Relaxed structures from a DFT study of Nb on Si's site at the perfect 60° dislocation in Si (Fd-3m)

They can include metastable forms and reference structures, such as a clean host or a free molecule. Learned potentials proposed many of the starting structures, and made any amorphous part.

The defect in the dipole's cell (NbSi575, charge -1), relaxed in r2SCAN:
576
Lattice="18.2425 -18.9558 -1.0481 21.6862 18.9558 0.6063 0 0 15.3992" pbc="T T T"
Si 25.994 0.348 -0.269
Si 23.829 -0.418 -0.189
Si 17.628 -2.763 -0.064
Si 19.828 -16.203 0.012
Si 22.11 -15.398 0.024
Si 20.054 -6.721 0.05
Si 22.267 -5.924 0.047
Si 15.477 -3.599 0.005
Si 22.115 -3.558 -0.035
Si 24.334 -2.752 -0.014
Si 15.485 -15.439 0.068
Si 15.644 -13.088 0.136
Si 22.281 -13.032 0.072
Si 17.849 -12.253 0.089
Si 24.552 -12.267 0.111
Si 17.896 -9.893 0.107
Si 24.6 -9.874 0.107
Si 20.107 -9.085 0.082
Si 13.501 -6.834 0.146
Si 26.85 -6.648 0.118
Si 15.643 -5.952 0.086
Si 29.111 -3.303 0.12
Si 11.291 -3.18 0.143
Si 13.546 -9.152 0.177
Si 26.855 -9.074 0.165
Si 29.1 -5.757 0.179
Si 11.346 -9.883 0.345
Si 10.883 -0.931 0.329
Si 31.537 -2.612 0.371
Si 32.16 -0.275 0.444
Si 9.124 -6.145 0.481
Si 38.783 -0.431 0.518
Si 34.462 0.399 0.531
Si 6.908 -6.787 0.6
Si 9.134 -3.858 0.588
Si 34.949 2.728 0.728
Si 4.973 -2.742 0.756
Si 30.818 3.856 0.909
Si 33.04 6.767 0.887
Si 5.419 -0.407 0.97
Si 7.696 0.312 1.038
Si 1.13 0.415 0.976
Si 30.823 6.139 1.025
Si 8.398 2.62 1.133
Si 28.602 9.86 1.134
Si 10.84 3.288 1.339
Si 10.843 5.741 1.294
Si 26.466 6.77 1.29
Si 13.087 9.056 1.312
Si 26.41 9.103 1.28
Si 24.292 13.069 1.345
Si 28.687 3.142 1.392
Si 24.492 3.549 1.432
Si 17.679 5.908 1.425
Si 24.316 5.907 1.36
Si 13.094 6.631 1.355
Si 19.891 6.705 1.419
Si 19.835 9.068 1.394
Si 15.34 9.86 1.372
Si 22.046 9.873 1.366
Si 22.088 12.233 1.392
Si 15.384 12.255 1.374
Si 17.655 13.018 1.414
Si 24.44 15.421 1.419
Si 15.624 2.722 1.489
Si 22.326 2.741 1.517
Si 17.834 3.543 1.504
Si 17.819 15.385 1.466
Si 20.1 16.185 1.478
Si 29.249 0.845 1.562
Si 13.972 -0.46 1.671
Si 20.544 -0.417 1.716
Si 27.265 -0.342 1.736
Si 16.112 0.385 1.657
Si 22.723 0.403 1.725
Si 18.762 -15.401 1.949
Si 18.759 -3.568 1.878
Si 25.563 -3.502 1.944
Si 14.374 -2.81 1.925
Si 20.945 -2.763 1.866
Si 16.527 -16.245 1.973
Si 18.938 -13.042 2.003
Si 21.175 -12.236 1.997
Si 21.227 -9.869 2.006
Si 16.805 -9.096 2.038
Si 23.464 -9.079 2.022
Si 16.742 -6.743 2.012
Si 23.428 -6.699 1.984
Si 18.927 -5.928 1.967
Si 25.665 -5.887 2.023
Si 12.359 -3.906 2.047
Si 27.823 -2.645 2.001
Si 14.6 -12.258 2.073
Si 14.622 -9.922 2.098
Si 27.978 -9.923 2.109
Si 30.231 -6.622 2.132
Si 12.434 -6.189 2.123
Si 32.517 -5.881 2.25
Si 10.24 -9.162 2.307
Si 32.642 -3.494 2.29
Si 10.228 -6.862 2.367
Si 34.981 -2.765 2.356
Si 35.487 -0.435 2.445
Si 31.382 0.701 2.447
Si 5.858 -5.962 2.548
Si 8.113 -2.951 2.548
Si 37.757 0.376 2.462
Si 5.923 -3.633 2.648
Si 34.003 3.628 2.684
Si 10.835 -0.897 2.775
Si 31.799 2.977 2.785
Si 34.083 5.954 2.784
Si 2.175 -0.396 2.901
Si 4.461 0.412 2.939
Si 8.555 -0.667 2.959
Si 4.955 2.745 2.995
Si 29.72 6.838 2.986
Si 29.698 9.139 3.039
Si 7.299 3.468 3.06
Si 7.424 5.858 3.092
Si 27.558 6.042 3.224
Si 9.711 6.598 3.196
Si 11.964 9.9 3.218
Si 25.315 9.918 3.201
Si 25.34 12.251 3.246
Si 12.148 2.622 3.319
Si 14.286 5.872 3.301
Si 21.015 5.911 3.345
Si 16.52 6.688 3.337
Si 23.205 6.712 3.289
Si 16.479 9.067 3.305
Si 23.141 9.07 3.277
Si 18.717 9.856 3.319
Si 18.764 12.223 3.334
Si 21.002 13.026 3.328
Si 19.001 2.745 3.447
Si 25.556 2.773 3.392
Si 14.395 3.49 3.377
Si 21.186 3.554 3.426
Si 27.63 3.715 3.378
Si 21.173 15.386 3.391
Si 23.412 16.224 3.371
Si 12.684 0.302 3.498
Si 17.223 -0.425 3.623
Si 19.388 0.398 3.612
Si 26.102 0.468 3.633
Si 23.932 -0.402 3.665
Si 22.115 -3.557 3.812
Si 17.636 -2.768 3.793
Si 24.333 -2.748 3.833
Si 19.831 -16.2 3.862
Si 15.49 -15.437 3.914
Si 22.108 -15.391 3.872
Si 22.28 -13.027 3.921
Si 17.856 -12.253 3.94
Si 20.109 -9.085 3.93
Si 20.055 -6.72 3.896
Si 15.643 -5.957 3.942
Si 22.269 -5.924 3.895
Si 15.488 -3.602 3.85
Si 11.214 -2.998 3.856
Si 15.649 -13.081 3.979
Si 24.551 -12.264 3.958
Si 17.898 -9.892 3.956
Si 24.599 -9.873 3.956
Si 26.854 -9.078 4.015
Si 26.848 -6.655 3.972
Si 29.101 -5.776 4.037
Si 29.105 -3.33 3.989
Si 13.551 -9.182 4.056
Si 13.514 -6.871 4.05
Si 11.344 -9.902 4.2
Si 31.529 -2.66 4.216
Si 9.133 -6.094 4.319
Si 6.916 -6.748 4.445
Si 9.127 -3.795 4.412
Si 38.796 -0.438 4.376
Si 32.166 -0.346 4.351
Si 34.471 0.396 4.383
Si 4.996 -2.744 4.621
Si 34.95 2.732 4.581
Si 33.029 6.745 4.742
Si 1.119 0.419 4.822
Si 30.816 3.793 4.783
Si 5.515 -0.418 4.862
Si 30.813 6.091 4.868
Si 7.863 0.291 4.976
Si 8.429 2.625 4.994
Si 28.598 9.9 4.984
Si 10.849 5.745 5.149
Si 26.426 6.86 5.107
Si 26.393 9.171 5.114
Si 10.854 3.295 5.198
Si 24.301 5.936 5.217
Si 13.099 6.632 5.207
Si 13.089 9.056 5.164
Si 19.834 9.069 5.244
Si 15.343 9.854 5.225
Si 22.048 9.872 5.212
Si 15.389 12.245 5.229
Si 22.089 12.235 5.242
Si 24.297 13.064 5.197
Si 15.613 2.722 5.334
Si 28.729 2.981 5.313
Si 24.449 3.58 5.302
Si 17.675 5.906 5.274
Si 19.889 6.704 5.268
Si 17.659 13.01 5.266
Si 17.827 15.373 5.321
Si 24.454 15.42 5.278
Si 20.102 16.18 5.328
Si 22.301 2.748 5.368
Si 17.829 3.538 5.352
Si 13.838 -0.504 5.493
Si 20.552 -0.417 5.545
Si 16.005 0.374 5.489
Si 22.717 0.406 5.531
Si 27.264 -0.326 5.641
Si 18.763 -3.573 5.73
Si 20.946 -2.764 5.714
Si 16.533 -16.242 5.821
Si 18.768 -15.404 5.8
Si 23.422 -6.705 5.836
Si 18.933 -5.931 5.817
Si 12.287 -3.736 5.81
Si 25.548 -3.511 5.793
Si 14.376 -2.812 5.762
Si 27.796 -2.646 5.85
Si 18.94 -13.044 5.856
Si 14.609 -12.278 5.927
Si 21.176 -12.239 5.85
Si 21.225 -9.872 5.857
Si 16.808 -9.097 5.889
Si 23.462 -9.084 5.873
Si 16.75 -6.743 5.862
Si 12.387 -6.062 5.939
Si 25.657 -5.893 5.875
Si 14.636 -9.952 5.957
Si 27.978 -9.921 5.961
Si 30.234 -6.627 5.99
Si 10.244 -9.141 6.146
Si 32.52 -5.886 6.102
Si 32.646 -3.5 6.149
Si 10.22 -6.839 6.206
Si 34.986 -2.769 6.205
Si 35.495 -0.439 6.302
Si 37.766 0.377 6.314
Si 31.382 0.655 6.298
Si 5.873 -5.949 6.406
Si 8.175 -2.947 6.422
Si 29.097 0.885 6.4
Si 5.968 -3.619 6.513
Si 34.017 3.621 6.547
Si 31.827 2.943 6.647
Si 34.087 5.949 6.635
Si 2.146 -0.395 6.74
Si 4.415 0.422 6.753
Si 4.95 2.749 6.84
Si 29.714 6.858 6.813
Si 8.758 -0.722 6.917
Si 7.296 3.481 6.902
Si 7.421 5.867 6.939
Si 29.703 9.157 6.874
Si 27.506 6.183 7.032
Si 9.71 6.603 7.045
Si 27.576 3.902 7.104
Si 23.196 6.73 7.144
Si 23.138 9.085 7.131
Si 11.966 9.897 7.072
Si 25.317 9.927 7.066
Si 25.351 12.26 7.105
Si 12.152 2.591 7.178
Si 25.568 2.791 7.223
Si 14.396 3.48 7.232
Si 14.285 5.864 7.154
Si 21.013 5.915 7.197
Si 16.519 6.683 7.19
Si 16.479 9.064 7.159
Si 18.716 9.854 7.172
Si 18.762 12.222 7.19
Si 20.999 13.023 7.179
Si 21.164 15.383 7.245
Si 23.398 16.223 7.216
Si 18.993 2.745 7.298
Si 21.175 3.555 7.28
Si 17.213 -0.423 7.436
Si 12.75 0.276 7.424
Si 19.387 0.397 7.436
Si 23.823 -0.404 7.497
Si 25.963 0.439 7.46
Si 17.626 -2.763 7.635
Si 19.827 -16.205 7.72
Si 22.109 -15.4 7.728
Si 20.052 -6.723 7.749
Si 22.264 -5.926 7.747
Si 15.476 -3.599 7.704
Si 22.109 -3.561 7.661
Si 24.317 -2.74 7.679
Si 15.505 -15.441 7.77
Si 15.651 -13.089 7.837
Si 22.28 -13.033 7.774
Si 17.854 -12.253 7.791
Si 24.552 -12.269 7.812
Si 17.897 -9.894 7.807
Si 24.599 -9.876 7.809
Si 20.107 -9.086 7.782
Si 13.501 -6.832 7.845
Si 26.846 -6.652 7.822
Si 15.643 -5.951 7.786
Si 29.098 -3.312 7.836
Si 11.292 -3.176 7.843
Si 13.547 -9.15 7.875
Si 26.853 -9.077 7.867
Si 29.098 -5.765 7.885
Si 11.347 -9.879 8.042
Si 10.884 -0.927 8.029
Si 31.534 -2.643 8.066
Si 9.125 -6.138 8.181
Si 32.215 -0.335 8.22
Si 6.908 -6.775 8.301
Si 9.136 -3.852 8.288
Si 38.775 -0.432 8.252
Si 34.495 0.387 8.251
Si 34.977 2.72 8.43
Si 4.973 -2.742 8.457
Si 30.804 3.851 8.597
Si 33.038 6.771 8.58
Si 5.418 -0.407 8.671
Si 7.695 0.312 8.738
Si 1.125 0.412 8.693
Si 30.821 6.136 8.694
Si 8.398 2.619 8.833
Si 28.595 9.876 8.835
Si 29.039 0.938 8.855
Si 28.639 3.19 9.008
Si 10.841 3.287 9.039
Si 10.844 5.74 8.994
Si 26.42 6.851 8.988
Si 13.09 9.051 9.014
Si 26.389 9.161 8.984
Si 24.293 13.067 9.048
Si 24.453 3.586 9.135
Si 17.68 5.909 9.127
Si 24.292 5.939 9.067
Si 13.097 6.628 9.056
Si 19.891 6.707 9.12
Si 19.835 9.07 9.096
Si 15.342 9.858 9.078
Si 22.045 9.877 9.066
Si 22.087 12.236 9.093
Si 15.386 12.253 9.089
Si 17.657 13.016 9.122
Si 24.44 15.42 9.121
Si 15.626 2.722 9.19
Si 22.304 2.75 9.217
Si 17.835 3.543 9.207
Si 17.818 15.384 9.185
Si 20.099 16.183 9.187
Si 13.975 -0.459 9.372
Si 20.522 -0.417 9.405
Si 27.179 -0.298 9.408
Si 16.116 0.385 9.358
Si 22.689 0.405 9.399
Si 18.756 -3.571 9.577
Si 25.547 -3.497 9.637
Si 14.376 -2.809 9.625
Si 20.94 -2.762 9.563
Si 16.517 -16.248 9.687
Si 18.756 -15.404 9.656
Si 18.935 -13.044 9.707
Si 21.172 -12.238 9.7
Si 21.224 -9.871 9.707
Si 16.801 -9.101 9.737
Si 23.461 -9.08 9.723
Si 16.74 -6.747 9.712
Si 23.424 -6.701 9.684
Si 18.924 -5.931 9.666
Si 25.657 -5.883 9.722
Si 12.361 -3.904 9.746
Si 27.788 -2.61 9.691
Si 14.589 -12.267 9.769
Si 14.618 -9.93 9.796
Si 27.977 -9.924 9.81
Si 30.229 -6.628 9.836
Si 12.436 -6.187 9.823
Si 10.243 -9.158 10.004
Si 32.509 -5.871 9.96
Si 32.617 -3.477 10.018
Si 31.134 0.699 10.034
Si 10.23 -6.858 10.066
Si 34.96 -2.758 10.067
Si 8.115 -2.949 10.249
Si 35.421 -0.421 10.213
Si 37.716 0.377 10.192
Si 5.859 -5.959 10.252
Si 5.925 -3.631 10.35
Si 31.795 2.923 10.433
Si 33.992 3.604 10.365
Si 10.838 -0.897 10.475
Si 34.071 5.936 10.471
Si 2.18 -0.399 10.609
Si 4.465 0.41 10.642
Si 8.558 -0.666 10.659
Si 4.956 2.744 10.698
Si 29.725 6.841 10.662
Si 29.702 9.142 10.729
Si 7.299 3.467 10.761
Si 7.424 5.857 10.793
Si 27.539 6.115 10.886
Si 9.711 6.597 10.896
Si 11.964 9.896 10.918
Si 25.311 9.931 10.922
Si 12.149 2.622 11.02
Si 27.607 3.812 10.997
Si 14.288 5.871 11.002
Si 16.522 6.686 11.04
Si 23.196 6.73 10.998
Si 16.481 9.065 11.01
Si 23.136 9.083 10.984
Si 18.718 9.854 11.023
Si 18.766 12.221 11.04
Si 25.339 12.26 10.959
Si 21.004 13.024 11.032
Si 25.557 2.796 11.062
Si 14.397 3.489 11.079
Si 21.187 3.558 11.134
Si 21.013 5.916 11.051
Si 21.175 15.383 11.097
Si 23.415 16.221 11.076
Si 12.687 0.302 11.199
Si 19.003 2.746 11.154
Si 17.226 -0.425 11.327
Si 23.882 -0.396 11.336
Si 19.392 0.399 11.316
Si 26.03 0.469 11.301
Si 22.113 -3.556 11.509
Si 17.637 -2.769 11.493
Si 24.326 -2.737 11.53
Si 19.829 -16.201 11.565
Si 15.453 -15.445 11.618
Si 22.106 -15.391 11.573
Si 22.279 -13.028 11.621
Si 17.842 -12.258 11.64
Si 20.104 -9.087 11.63
Si 20.052 -6.722 11.596
Si 15.642 -5.959 11.642
Si 22.265 -5.923 11.595
Si 15.489 -3.604 11.551
Si 11.215 -2.998 11.557
Si 15.63 -13.089 11.68
Si 24.549 -12.265 11.658
Si 17.892 -9.897 11.656
Si 24.597 -9.874 11.656
Si 26.851 -9.077 11.714
Si 13.513 -6.875 11.749
Si 26.841 -6.654 11.67
Si 29.089 -5.773 11.727
Si 29.084 -3.329 11.671
Si 13.548 -9.187 11.754
Si 11.342 -9.911 11.894
Si 31.469 -2.6 11.92
Si 9.134 -6.095 12.02
Si 6.919 -6.754 12.145
Si 9.128 -3.796 12.113
Si 38.789 -0.437 12.081
Si 31.836 -0.221 12.115
Si 34.268 0.418 12.106
Si 4.999 -2.744 12.323
Si 34.902 2.723 12.287
Si 30.852 3.766 12.426
Si 33.026 6.734 12.431
Si 1.115 0.42 12.524
Si 30.815 6.065 12.533
Si 5.523 -0.42 12.563
Si 7.868 0.291 12.676
Si 8.431 2.625 12.694
Si 28.776 2.864 12.749
Si 28.606 9.892 12.681
Si 10.849 5.745 12.848
Si 26.438 6.848 12.811
Si 26.402 9.164 12.828
Si 10.855 3.295 12.898
Si 24.306 5.944 12.917
Si 13.099 6.631 12.907
Si 13.089 9.055 12.864
Si 19.835 9.067 12.948
Si 15.341 9.858 12.925
Si 22.047 9.873 12.92
Si 22.09 12.234 12.947
Si 15.385 12.251 12.932
Si 24.299 13.063 12.909
Si 15.614 2.721 13.037
Si 24.476 3.593 12.983
Si 17.676 5.903 12.978
Si 19.89 6.703 12.974
Si 17.656 13.013 12.967
Si 17.818 15.378 13.023
Si 24.457 15.419 12.984
Si 20.097 16.181 13.03
Si 22.324 2.757 13.072
Si 17.831 3.536 13.057
Si 13.841 -0.506 13.194
Si 27.258 -0.324 13.181
Si 16.009 0.373 13.193
Si 22.73 0.415 13.233
Si 20.562 -0.413 13.255
Si 18.765 -3.572 13.432
Si 20.95 -2.761 13.415
Si 16.513 -16.242 13.518
Si 18.755 -15.404 13.498
Si 21.171 -12.239 13.549
Si 23.423 -6.702 13.534
Si 18.932 -5.931 13.517
Si 12.287 -3.739 13.51
Si 25.555 -3.494 13.488
Si 14.376 -2.814 13.462
Si 27.796 -2.618 13.526
Si 18.933 -13.044 13.554
Si 14.585 -12.291 13.628
Si 21.223 -9.871 13.557
Si 16.801 -9.102 13.588
Si 23.461 -9.082 13.572
Si 16.748 -6.746 13.562
Si 12.387 -6.065 13.639
Si 25.657 -5.883 13.574
Si 14.628 -9.961 13.657
Si 27.978 -9.919 13.658
Si 30.23 -6.62 13.681
Si 10.248 -9.149 13.844
Si 32.511 -5.864 13.795
Si 32.621 -3.468 13.835
Si 10.22 -6.845 13.905
Si 34.967 -2.753 13.898
Si 35.43 -0.414 13.967
Si 37.727 0.381 13.998
Si 5.876 -5.955 14.107
Si 8.175 -2.95 14.122
Si 30.864 0.711 14.147
Si 5.969 -3.624 14.214
Si 33.945 3.595 14.249
Si 34.06 5.925 14.334
Si 2.156 -0.394 14.433
Si 4.422 0.423 14.449
Si 31.742 2.895 14.354
Si 4.953 2.75 14.538
Si 29.765 6.837 14.501
Si 8.758 -0.725 14.617
Si 7.298 3.482 14.601
Si 7.422 5.867 14.638
Si 29.709 9.142 14.57
Nb 28.324 1.383 14.702
Si 27.573 6.134 14.707
Si 9.71 6.605 14.744
Si 27.625 3.835 14.809
Si 23.144 9.077 14.836
Si 11.964 9.903 14.768
Si 25.327 9.909 14.778
Si 25.356 12.248 14.813
Si 12.151 2.59 14.878
Si 25.585 2.759 14.889
Si 14.393 3.479 14.932
Si 14.283 5.864 14.854
Si 21.019 5.911 14.9
Si 16.517 6.683 14.889
Si 23.206 6.722 14.85
Si 16.477 9.062 14.857
Si 18.714 9.853 14.871
Si 18.762 12.22 14.887
Si 20.998 13.022 14.879
Si 21.166 15.382 14.941
Si 23.399 16.226 14.915
Si 19.003 2.745 15.001
Si 21.19 3.552 14.983
Si 17.221 -0.422 15.14
Si 12.747 0.275 15.123
Si 19.398 0.397 15.146
